DFT results

polar orthorhombic (Pca21) ZrO2 with Ni on 3.12% of the cation sites and compensating vacancies on 1.56% of the O sites, stress-free, one quasi-random Zr31NiO63 cell, uniform polarization reversal with the polar and spacer layers swapping roles
functional: r2SCAN+rVV10
mean anion–cation relative displacement: 0.541 Å
effective charge per anion over the polarisation reversal path: -1.97 e

ZrO2:Ce (Pca2₁, Ce on 6.25% of cation sites), (111) film at -2% biaxial strain, one quasi-random Zr30Ce2O64 cell, uniform polarization reversal with oxygen crossing the cation planes, through Pbcm
functional: r2SCAN+rVV10
mean anion–cation relative displacement: 0.683 Å
effective charge per anion over the polarisation reversal path: -2.03 e

polar orthorhombic (Pca21) ZrO2 with Ba on 3.12% of the cation sites and compensating vacancies on 1.56% of the O sites, (111) film at +1% biaxial strain, one quasi-random Zr31BaO63 cell, uniform polarization reversal with the polar and spacer layers swapping roles
functional: r2SCAN+rVV10
mean anion–cation relative displacement: 0.523 Å
effective charge per anion over the polarisation reversal path: -1.96 e

Hf0.5Zr0.5O2:Ge (Pca2₁, Ge on 6.25% of cation sites), (001) film at -1% biaxial strain, one quasi-random Hf15Zr15Ge2O64 cell, uniform polarization reversal through the tetragonal structure
functional: r2SCAN+rVV10
mean anion–cation relative displacement: 0.511 Å
effective charge per anion over the polarisation reversal path: -1.97 e

wurtzite Ga0.75Sc0.25N with 8.33% La on the cation sublattice, stress-free, one quasi-random Ga32Sc12La4N48 cell, uniform polarization reversal through the layered hexagonal structure
functional: r2SCAN+rVV10
mean anion–cation relative displacement: 1.193 Å
effective charge per anion over the polarisation reversal path: -3.00 e

wurtzite GaN with Ca on 4.17% of the cation sites and Zr on 4.17% of the cation sites, stress-free, one quasi-random Ga44Ca2Zr2N48 cell, uniform polarization reversal through the layered hexagonal structure
functional: r2SCAN+rVV10
mean anion–cation relative displacement: 1.262 Å
effective charge per anion over the polarisation reversal path: -2.98 e

polar orthorhombic (Pca21) Hf0.5Zr0.5O2 with Lu on 12.5% of the cation sites and compensating vacancies on 3.12% of the O sites, stress-free, one quasi-random Hf14Zr14Lu4O62 cell, uniform polarization reversal with the polar and spacer layers swapping roles
functional: r2SCAN+rVV10
mean anion–cation relative displacement: 0.461 Å
effective charge per anion over the polarisation reversal path: -1.98 e

wurtzite GaN with 41.7% Er on the cation sublattice, stress-free, one quasi-random Ga28Er20N48 cell, uniform polarization reversal through the layered hexagonal structure
functional: r2SCAN+rVV10
mean anion–cation relative displacement: 1.146 Å
effective charge per anion over the polarisation reversal path: -3.04 e

wurtzite AlN with 8.33% La on the cation sublattice, (0001) film at +1% biaxial strain, one quasi-random Al44La4N48 cell, uniform polarization reversal through the layered hexagonal structure
functional: r2SCAN+rVV10
mean anion–cation relative displacement: 1.151 Å
effective charge per anion over the polarisation reversal path: -2.99 e

o-HfO2 (Pca2₁, polar), (001) film at -2% biaxial strain, uniform polarization reversal through the tetragonal structure
functional: r2SCAN+rVV10
mean anion–cation relative displacement: 0.602 Å
effective charge per anion over the polarisation reversal path: -2.02 e

Ca and Ta co-doped wurtzite AlN (8.33% and 4.17% of cation sites, respectively), stress-free, one quasi-random Al42Ca4Ta2N48 cell, uniform polarization reversal through the layered hexagonal structure
functional: r2SCAN+rVV10
mean anion–cation relative displacement: 1.158 Å
effective charge per anion over the polarisation reversal path: -2.98 e

polar orthorhombic (Pca21) ZrO2 with Mg on 3.12% of the cation sites and compensating vacancies on 1.56% of the O sites, (111) film at 0% biaxial strain, one quasi-random Zr31MgO63 cell, uniform polarization reversal with oxygen crossing the cation planes, through Pbcm
functional: r2SCAN+rVV10
mean anion–cation relative displacement: 0.707 Å
effective charge per anion over the polarisation reversal path: -2.00 e

polar orthorhombic (Pca21) ZrO2 with Sr on 3.12% of the cation sites and compensating vacancies on 1.56% of the O sites, (001) film at 0% biaxial strain, one quasi-random Zr31SrO63 cell, uniform polarization reversal with oxygen crossing the cation planes, through Pbcm
functional: r2SCAN+rVV10
mean anion–cation relative displacement: 0.693 Å
effective charge per anion over the polarisation reversal path: -2.01 e

Mg and Zr co-doped wurtzite GaN (25% and 25% of cation sites, respectively), stress-free, one quasi-random Ga24Mg12Zr12N48 cell, uniform polarization reversal through the layered hexagonal structure
functional: r2SCAN+rVV10
mean anion–cation relative displacement: 1.110 Å
effective charge per anion over the polarisation reversal path: -3.01 e

polar orthorhombic (Pca21) Hf0.5Zr0.5O2 with Ca on 3.12% of the cation sites and compensating vacancies on 1.56% of the O sites, (111) film at +2% biaxial strain, one quasi-random Zr16Hf15CaO63 cell, uniform polarization reversal through the tetragonal structure
functional: r2SCAN+rVV10
remark: the tetragonal structure is no minimum here, so the path may pass by others
mean anion–cation relative displacement: 0.481 Å
effective charge per anion over the polarisation reversal path: -1.96 e

Sc-doped polar orthorhombic (Pca2_1) HfO2 with Sc on 6.25% of cation sites, compensating vacancies on 1.56% and uncompensated vacancies on 1.56% of the O sites, stress-free, one quasi-random Hf30Sc2O62 cell, uniform polarization reversal through the tetragonal structure
functional: r2SCAN+rVV10
mean anion–cation relative displacement: 0.553 Å
effective charge per anion over the polarisation reversal path: -1.94 e